Computed values

formula	case	theory	remark	initial-state contribution to the O 1s binding energy shift from the average over O atoms in the defect-free film [eV]	initial-state contribution to the O 1s binding energy shift, referenced to the same atom with no defect present [eV]
amorphous oxide with a metal composition of In:Ga:Zn = 3:2:1	O atom (bonded to 1 In and 2 Ga; to 2 In and 2 Ga without the defect; 3.04 Å from the defect) at an O vacancy holding one H (charge -1; as H on metal; the missing O was bonded to 1 In, 1 Ga and 1 Zn; nearest metals In at 1.7 Å, Ga at 1.8 Å, Ga at 2.7 Å, Ga at 3.1 Å and In at 3.7 Å)	r²SCAN	not checked against measurements; a learned potential made the glass; metals trap two of the electrons, and in HSE06 such forms are almost never as stable as charge +1; includes a lasting rearrangement of the glass; without the cell's charged background, about 0.2 eV higher per unit of positive charge; with the core hole its sign may differ	-0.39	-0.36
amorphous In-Ga oxide (In:Ga = 3:1)	O atom (neighbours Ga at 1.90 Å (which has 5 O), In at 2.06 Å (5 O), In at 2.12 Å (6 O); 2.75 Å from the defect) at interstitial H (charge -1; as H on metal; nearest metals In at 1.8 Å, In at 2.0 Å, Ga at 2.9 Å, In at 3.1 Å and In at 3.3 Å)	r²SCAN	not checked against measurements; a learned potential made the glass; usually not the lowest form at this charge; without the cell's charged background, about 0.2 eV higher per unit of positive charge; with the core hole its sign may differ	-0.07	-0.52
amorphous ternary oxide containing gallium and zinc in a mole ratio of 1 to 1	O atom (bonded to 1 Ga and 3 Zn; to 4 Zn without the defect; 3.56 Å from the defect) at an O vacancy (charge +2; the missing O was bonded to 1 Ga and 2 Zn; nearest metals Zn at 1.9 Å, Ga at 2.4 Å, Zn at 2.4 Å, Ga at 2.7 Å and Zn at 2.8 Å)	r²SCAN	not checked against measurements; a learned potential made the glass; without the cell's charged background, about 0.2 eV higher per unit of positive charge; with the core hole its sign may differ	-0.33	0.25
amorphous ternary oxide containing indium and zinc in a mole ratio of 5 to 1	O atom (bonded to 4 In; 2.69 Å from the defect) at an O vacancy (charge +2; the missing O was bonded to 4 In; nearest metals In at 2.4 Å, In at 2.4 Å, In at 2.5 Å, In at 2.6 Å and Zn at 3.7 Å)	r²SCAN	not checked against measurements; a learned potential made the glass; without the cell's charged background, about 0.2 eV higher per unit of positive charge; with the core hole its sign may differ	0.52	0.34
amorphous ternary oxide containing gallium and zinc in a mole ratio of 5 to 1	O atom (bonded to 2 Ga and 1 Zn; 2.85 Å from the defect) at an O vacancy (charge +2; the missing O was bonded to 3 Ga; nearest metals Ga at 2.2 Å, Ga at 2.5 Å, Ga at 2.6 Å, Ga at 3.1 Å and Zn at 3.1 Å)	r²SCAN	not checked against measurements; a learned potential made the glass; without the cell's charged background, about 0.2 eV higher per unit of positive charge; with the core hole its sign may differ	0.17	0.36
amorphous ternary oxide containing gallium and zinc in a mole ratio of 1 to 5	O atom (bonded to 4 Zn; to 5 Zn without the defect; 3.14 Å from the defect) at interstitial H (charge +1; as a hydroxyl; nearest metals Zn at 2.3 Å, Zn at 2.3 Å, Zn at 2.4 Å, Zn at 2.6 Å and Zn at 2.9 Å)	r²SCAN	not checked against measurements; a learned potential made the glass; without the cell's charged background, about 0.2 eV higher per unit of positive charge; with the core hole its sign may differ	0.01	0.14
amorphous oxide with a metal composition of In:Ga:Zn = 2:3:1	O atom (bonded to 2 Ga and 1 Zn; 3.78 Å from the defect) at an O vacancy with one H 2.6 Å away (charge -1; as H on metal; the missing O was bonded to 3 In; the metals nearest to the vacant site are In at 1.5 Å, In at 2.0 Å, In at 2.3 Å, Ga at 3.1 Å and Zn at 3.2 Å)	r²SCAN	not checked against measurements; a learned potential made the glass; metals trap two of the electrons, and in HSE06 such forms are almost never as stable as charge +1; without the cell's charged background, about 0.2 eV higher per unit of positive charge; with the core hole its sign may differ	-0.36	-0.19
amorphous ternary oxide containing indium and gallium in a mole ratio of 2 to 1	O atom (neighbours Ga at 1.88 Å (which has 4 O), In at 2.13 Å (5 O), In at 2.23 Å (5 O), In at 2.53 Å (6 O); 1.82 Å from the defect) at an O vacancy (charge +2; the missing O was bonded to 1 In and 2 Ga; nearest metals Ga at 2.1 Å, Ga at 2.2 Å, In at 2.3 Å, Ga at 3.2 Å and In at 3.5 Å)	r²SCAN	not checked against measurements; a learned potential made the glass; without the cell's charged background, about 0.2 eV higher per unit of positive charge; with the core hole its sign may differ	0.50	0.97
amorphous In-Zn oxide (In:Zn = 1:1)	O atom (bonded to 2 In and 2 Zn; 3.30 Å from the defect) at an O vacancy (charge +2; the missing O was bonded to 4 In; nearest metals In at 2.6 Å, In at 2.7 Å, In at 2.7 Å, In at 2.8 Å and Zn at 3.4 Å)	r²SCAN	not checked against measurements; a learned potential made the glass; includes a lasting rearrangement of the glass; without the cell's charged background, about 0.2 eV higher per unit of positive charge; with the core hole its sign may differ	0.29	0.00
amorphous oxide with a metal composition of In:Ga:Zn = 4:1:1	O atom (bonded to 3 In and 1 Zn; 3.96 Å from the defect) at interstitial H (charge -1; as a hydroxyl; nearest metals In at 2.6 Å, In at 2.7 Å, In at 2.7 Å, In at 3.0 Å and In at 3.1 Å)	r²SCAN	not checked against measurements; a learned potential made the glass; it may ionize in a larger cell; metals trap two of the electrons, and in HSE06 such forms are almost never as stable as charge +1; without the cell's charged background, about 0.2 eV higher per unit of positive charge; with the core hole its sign may differ	0.16	0.08
amorphous ternary oxide containing indium and zinc in a mole ratio of 2 to 1	O atom (bonded to 2 In and 2 Zn; 3.29 Å from the defect) at an O vacancy (charge 0; the missing O was bonded to 1 In and 3 Zn; nearest metals Zn at 1.9 Å, In at 2.2 Å, Zn at 2.3 Å, Zn at 2.3 Å and In at 3.3 Å)	r²SCAN	not checked against measurements; a learned potential made the glass; includes a lasting rearrangement of the glass; with the core hole its sign may differ	-0.01	-0.18
amorphous oxide with a metal composition of In:Ga:Zn = 2:1:3	O atom (bonded to 3 In and 1 Zn; 3.95 Å from the defect) at interstitial H (charge +1; as a hydroxyl; nearest metals Zn at 2.6 Å, Ga at 2.8 Å, In at 2.8 Å, In at 2.8 Å and Ga at 2.9 Å)	r²SCAN	not checked against measurements; a learned potential made the glass; includes a lasting rearrangement of the glass; without the cell's charged background, about 0.2 eV higher per unit of positive charge; with the core hole its sign may differ	0.35	-0.02